First-principles data

Crystal, Symmetry, Case, Functional, Average volume per atom [Å^3/atom]
SrRhO3, P63/mmc, -, r2SCAN, 13
PtRhScSn, "I-4m2, No. 119", +4.5% biaxial strain in the (110) plane, PBEsol, 18